Simulation summary

the indium chromium tin bromide In$_{2}$CrSnBr$_{6}$ in P$\bar{1}$ was studied in r2SCAN+U+rVV10, where its electron effective mass equals 1.20 electron masses.
Within r2SCAN, IrAu$_{3}$Zn$_{6}$ intermetallic in P2$_{1}$/m is found to have a field gradient Vzz (Ir) of -5.73 ×10²¹ V/m², a field gradient's asymmetry (Ir) of 0.83, a quadrupole coupling size (Ir) of 113 MHz and a highest NQR line (Ir) of 62.8 MHz.
Within r2SCAN, the 197Au Mössbauer spectrum of Mg$_{3}$PtAu intermetallic in Fmmm is found to have a quadrupole splitting (Au) of -2.42 mm/s, a field gradient Vzz (Au) of -22.6 ×10²¹ V/m² and a field gradient's asymmetry (Au) of 0.23.
Interstitial O in magnesium tin oxide Mg$_{6}$SnO$_{8}$ in Fm$\bar{3}$m (at the allowed chemical potentials that minimize its formation energy) was studied in r2SCAN with HSE06 band edges (remark: further charges may be stable; The perfect crystal gains by a distortion that a defect or a carrier set off in another calculation, so it is probably unstable at 0 K, and these numbers are for the undistorted form), where its formation energy with Fermi level at valence band top (charge +2) equals 1.32 eV.
The 197Au Mössbauer spectrum of lanthanum gold nitride La$_{5}$Au$_{2}$N$_{2}$ in Ima2 was studied in r2SCAN+rVV10, where its quadrupole splitting (Au) equals 2.07 mm/s, its field gradient Vzz (Au) equals 17.8 ×10²¹ V/m² and its field gradient's asymmetry (Au) equals 0.77.
Au$_{4}$Bi intermetallic in Imma was studied in r2SCAN, where its field gradient's asymmetry (Bi) equals 0.11.
Within r2SCAN, the titanium germanide Ti$_{3}$Ge in Cmcm is found to have a universal anisotropy index of 0.48.
Ba$_{3}$Au$_{2}$ intermetallic in R$\bar{3}$ was studied in r2SCAN, where its hydrostatic bulk modulus equals 23.3 GPa.
N-type conduction in barium aluminum sulfide BaAl$_{4}$S$_{7}$ in Pmn2$_{1}$ was studied in r2SCAN+SOC, where its highest power factor over relaxation time (300 K) equals 7.4 ×10¹⁰ W/(m K² s).
Within r2SCAN+SOC, holes in SrGa12O19 in P63/mmc is found to have a Seebeck coefficient at 600 K (doping 1e+18 per cm³) of 728 μV/K, a Seebeck coefficient at 600 K (doping 1e+19 per cm³) of 530 μV/K, a Seebeck coefficient at 600 K (doping 1e+20 per cm³) of 334 μV/K and a Seebeck coefficient at 600 K (doping 1e+21 per cm³) of 155 μV/K.
Cl incorporated on the O sublattice in C$_{2}$H$_{10}$N$_{2}$O$_{6}$P$_{2}$Zn$_{2}$ in P2$_{1}$/c (Wyckoff 4e, x = 0.43, y = 0.73, z = 0.2, equilibrated with the competing phases the compound would decompose into) was studied in r2SCAN+rVV10 with HSE06 band edges, where its formation energy with Fermi level at valence band top (charge +1) equals -1.09 eV.
Within r2SCAN+rVV10 and r2SCAN, the potassium cadmium phosphide K$_{4}$CdP$_{2}$ in R$\bar{3}$m is found to have a hole polaron mass of 8.9 m_e.
Ba$_{2}$Rh intermetallic in P6$_{3}$mc was studied in r2SCAN+rVV10, where its resistivity times mean free path along worst axis equals 76.6 ×10⁻¹⁶ Ω m².
La2Co3Sn in R-3m was studied in r2SCAN+SOC, where its orbital moments (spins along a, La) equals -0.023 μB.
Laves phase RbBi$_{2}$ was studied in r2SCAN+rVV10, corrected for spin-orbit coupling, where its formation energy equals -0.41 eV per atom.
Sc$_{2}$MgHf intermetallic in R$\bar{3}$m was studied in r2SCAN, where its field gradient Vzz (Sc) equals -0.94 ×10²¹ V/m², its field gradient's asymmetry (Sc) equals 0.00, its quadrupole coupling size (Sc) equals 4.98 MHz, its highest NQR line (Sc) equals 1.07 MHz, its field gradient Vzz (Mg) equals -1.82 ×10²¹ V/m² and its field gradient's asymmetry (Mg) equals 0.00.
Within r2SCAN, CaAgAuZn$_{2}$ intermetallic in Imm2 is found to have a field gradient's asymmetry (Ag) of 0.18.
V$_{4}$MnRu$_{3}$ intermetallic in P4/mmm was studied in r2SCAN+SOC, where its orbital moments (spins along c, Mn) equals 0.013 μB and its orbital moments (spins along a, Mn) equals 0.013 μB.
Within r2SCAN+rVV10, BaCaPtAl intermetallic in R3m is found to have a quadrupole coupling size (Ca) of 0.298 MHz, a highest NQR line (Ca) of 0.064 MHz, a field gradient Vzz (Pt) of 10.2 ×10²¹ V/m², a field gradient's asymmetry (Pt) of 0.00 and a field gradient Vzz (Al) of 3.17 ×10²¹ V/m².
the interface between W and H-terminated diamond(001) was studied in r2SCAN, where its interface energy equals 4.01 J/m².
Within r2SCAN, the manganese nickel gold nitride Mn$_{2}$NiAuN in P4/mmm is found to have a field gradient Vzz (Au) of -6.83 ×10²¹ V/m², a field gradient's asymmetry (Au) of 0.00, a quadrupole coupling size (Au) of 90.3 MHz and a highest NQR line (Au) of 45.2 MHz.
the lanthanum iridium silver carbide La$_{2}$IrAgC in P4/mmm was studied in r2SCAN, where its field gradient Vzz (Ir) equals -69.0 ×10²¹ V/m² and its field gradient's asymmetry (Ir) equals 0.00.
Ti$_{5}$FeRh$_{6}$ intermetallic in Immm was studied in r2SCAN+SOC, where its magnetic anisotropy constant equals 0.12 MJ/m³ and its magnetic anisotropy energy equals 0.12 meV per magnetic atom.
The 197Au Mössbauer spectrum of C$_{14}$H$_{24}$AuKN$_{2}$O$_{6}$S$_{2}$ in P$\bar{1}$ was studied in r2SCAN+rVV10, where its quadrupole splitting (Au) equals -5.87 mm/s, its field gradient Vzz (Au) equals -54.1 ×10²¹ V/m² and its field gradient's asymmetry (Au) equals 0.37.